Calculated properties

Formula  Space group  System  Functional  Magnetic moment per atom [μ_B/atom]
CrFeB  Fmmm, No. 69  -  GGA-PBE  0.0
Cs2MoHgF6  Fm-3m, No. 225  -  DFT-LDA  0.2
CoCu  P3m1, No. 156  biaxial ε_∥ = -0.75%, (0001) plane  r²SCAN  0.9
La2Co3  Cmce, No. 64  under uniaxial strain of +2.4% in the [001] direction  GGA-PBEsol  0.4
MnFePtCo9  P3m1, No. 156  +2% biaxial strain parallel to (0001), zero out-of-plane strain  GGA-PBE  1.8
cobalt(II) chromate  Cmcm, No. 63  +2.4% biaxial strain parallel to (010), zero out-of-plane strain  GGA-PBE  0.5
RhCo7  Fmmm, No. 69  -  rev-vdW-DF2  1.5
CsFeS2  Immm, No. 71  under uniaxial strain of +1.5% in the [010] direction  r²SCAN  0.0